optPBE-vdW run on Ti2FePt9 (P4/mmm) (remark: not the ground state; doubtful: it includes the strain energy of another functional's geometry) finished: ΔE_f = -0.62 eV per atom
r2SCAN meta-GGA run on HfTaNbWSi2 (Amm2) finished: ΔE_f = -0.53 eV per atom
r2SCAN meta-GGA run on CaCoAgSi2 (I-4m2) finished: N(E) within ~0.2 eV of E_F = 0.375 states/eV per atom, spin polarization near the Fermi level = -6.56 %, Voigt–Reuss–Hill shear modulus = 60.60 GPa, Young's modulus (Voigt–Reuss–Hill average) = 150.5 GPa, elastic constant C11 = 171.4 GPa, elastic constant C12 = 40.22 GPa
rSCAN run on Ruddlesden-Popper Sr2HfO4 (I4/mmm) finished: V/N = 15.1 Å³/atom
DFT (PBEsol) run on Fe13Ni (Amm2), +1.5% biaxial strain in the (100) plane (remark: doubtful) finished: total magnetic moment per atom = 0.11 μB/atom
DFT (PBEsol) run on La6Sb3PSe2 (C2/m), in the La6As3PSe2 lattice finished: bulk elastic modulus = 94 GPa
DFT (PBEsol) run on BaIn2SnO6 (R-3) finished: V/N = 16.7 Å³/atom
r2SCAN+D3(BJ) run on MnS2 (Fmm2) finished: N(E) within ~0.2 eV of E_F = 0.572 states/eV per atom, ⟨v_F⟩ = 2.924 10⁵ m/s, spin polarization near the Fermi level = -50.11 %, maximum atom-resolved spin moment = 2.351 μ_B [expt.: MnS2 (Pa-3): ordered moment = 5 μB (for Mn, 4.2 K)]
DFT (PBEsol) run on NaScAg2Cl6 (R3), at 6 gigapascals finished: Voigt–Reuss–Hill shear modulus = 8.04 GPa, Young's modulus (Voigt–Reuss–Hill average) = 23.11 GPa, elastic constant C11 = 80.41 GPa, elastic constant C12 = 62.78 GPa, elastic constant C13 = 58.18 GPa
DFT (PBEsol) run on Li3GdSb2 (P-3m1) finished: N(E) within ~0.2 eV of E_F = 0.489 states/eV per atom, spin polarization near the Fermi level = -81.99 %, maximum atom-resolved spin moment = 6.777 μ_B
r2SCAN meta-GGA run on SrCd5Bi4 (P-3m1), -1% uniaxial strain along [11-20] finished: N(E) within ~0.2 eV of E_F = 0.229 states/eV per atom, strain energy per atom = 0.330 meV atom⁻¹, uniaxial normal stress (compression negative) = -0.315 GPa
M05 run on LaCu2BiO2Se2 (Cmm2) finished: theoretical bandgap = 2.69 eV